| formula | space group | case | functional | remark | result | experiment |
|---|---|---|---|---|---|---|
| calcium palladium silicide CaPdSi | P21/c | In atom occupying a Pd lattice site, on 1 of 8 sublattice sites | r2SCAN | - | N(E) within ~0.4 eV of EF 0.346 states/eV per atom | - |
| tantalum manganese boride TaMn2B4 | Immm | - | PBEsol | - | N(E) within ~0.2 eV of EF 0.354 states/eV per atom; spin polarisation near the Fermi level -16.66 %; largest local spin magnetic moment μ_spin 1.825 Bohr magnetons | - |
| strontium silver gallium silicide SrAg2GaSi | I4mm | (100) slab, slab thickness = 4.4 Å | rev-vdW-DF2 | doubtful | N(E) within ~0.2 eV of EF 0.462 states/eV per atom | - |
| lead aluminum titanium oxide PbAl2TiO6 | C2/c | (001) slab, slab thickness = 8.3 Å | HSE06 | - | computed Eg^dir 3.596 eV | - |
| tantalum disulfide (TaS2) | Cm | - | r2SCAN+D3(BJ) | - | a-axis length 5.787 Å; cell length b 3.342 Å; lattice constant c 12.08 Å; ρ 7.057 g/cm^3; mean distance to the closest neighbouring atom 2.464 Å; average distance between S and its 3 nearest neighbours 2.465 Å | TaS2 (phase not stated): density = 6.86 g/cm³ |
| intermetallic MnPt8 | I4/mmm | neutral Pt monovacancy (next to 1 Mn and 11 Pt), Pt-rich case, periodic cell with 27 atoms | PBEsol | doubtful | defect formation energy 1.46 eV | - |
| Sc6PAs5 | C2/m | (010) surface, 17.1 Å film | LDA | - | N(E) within ~0.2 eV of EF 0.203 states/eV per atom | - |
| intermetallic Au4Ag | I4/mmm | Li atom occupying an Ag lattice site, on 1 of 5 sublattice sites | r2SCAN | doubtful: the k-mesh, or the interpolation on it, may be too coarse | a-axis length 2.881 Å; lattice constant c 20.86 Å | - |
| intermetallic La2YNi (110) | P4mm | slab thickness = 9.8 Å | vdW-DF | - | computed energy gap 0.00 eV | - |
| M'-type gadolinium tantalate | - | Te atom occupying a Ta lattice site, on 1 of 4 sublattice sites | PBEsol | - | total magnetic moment per cell 27 Bohr magnetons; largest local spin magnetic moment μ_spin 6.775 Bohr magnetons | - |
| InGa2Te2Se | Cm | 2D slab, layer count 1 | PBEsol+D3 | - | hole conductivity effective mass (directional harmonic mean) 0.447 m0 | - |
| Bi3O4Br | P4/mmm | neutral Br vacancy, 32-atom cell, from the pure elements | r2SCAN | - | defect formation energy 3.11 eV | - |
| Ga2STe2 | Imm2 | neutral S-on-Te antisite defect, 35-atom simulation cell, with respect to the elemental phases | PET-OMat-S (machine-learned potential) | - | defect formation energy -0.40 eV | - |
| intermetallic V2Pd | Fd-3m | Cd atom occupying a Pd lattice site, on 1 of 8 sublattice sites | GAM | - | N(E) within ~0.4 eV of EF 1.064 states/eV per atom | - |
| Y4Pd3Cu | Pmm2 | neutral Pd interstitial, 32-atom cell | HSE12s | - | N(E) within ~0.4 eV of EF 0.572 states/eV per atom | - |
| Sn5Ge4Si3 | Pm | neutral Ge monovacancy (next to 2 Si and 2 Sn), 24-atom simulation cell, with respect to the elemental phases | PBEsol | doubtful | defect formation energy 1.10 eV | - |